According to PET-OMat-S (machine-learned potential), cubic Ag2ZnGe in F-43m, no. 216 (remark: doubtful: the cell is unstable against strain in DFT) has an elastic constant C11 of 54.76 GPa, an elastic constant C12 of 84.12 GPa and an elastic constant C44 of 2.49 GPa.